Compound & System & Functional & Remark & Result \\
\hline
gaseous CrOF & name: fluorooxochromium & ωB97M-V//ωB97X-D3(BJ) & not checked against measurements; spin-contaminated & IP_vert 9.61 eV \\
bare W(110) & reaction [C5H4N]* + Hf(NMe2)4 → NMe2* + [C5H4N]Hf(NMe2)3* (Hf(NMe2)4 = tetrakis(dimethylamido)hafnium) at a full inhibitor layer of pyridine (bound by pyridine → C5H4N* + ½ H2; 4.7 per nm²), 1.48 nm² cell & optB88-vdW//r²SCAN+rVV10 & not checked against measurements; from a constrained structure, not a true saddle & transition-state energy referenced to the reactants at infinite separation 4.04 eV; transition-state energy relative to the adsorbed state 4.88 eV \\